First-principles data

LaCuHf2N4 [No. 63] by PBEsol -> formation energy -1.43 eV per atom